DFT results

1. elementary step HBr* → Br* + H* on N/Mo(110) (N precoverage 8.0 nm⁻²), in-plane cell area 1.12 nm²: optB88-vdW//rev-vdW-DF2 (remark: the same calculation in rev-vdW-DF2 missed its lab check on clean surfaces' barriers; the layer rearranges into a higher form than its reference, and a lower one may exist; the barrier may be far too high, as the top wasn't joined to the reactant; any barrier to entering the layer is left out; no saddle, as the path falls straight to the products) highest energy on the proposed pathway, relative to the vapor-phase reactant 0.22 eV
2. elementary step Zn(C$_2$H$_5$)Cl* + * → Zn(C$_2$H$_5$)* + Cl* on Ru(0001): RPBE//rev-vdW-DF2 (remark: no saddle, as the path falls straight to the products; a reactant or product has no intact minimum) highest energy on the proposed pathway, relative to the vapor-phase reactant -0.38 eV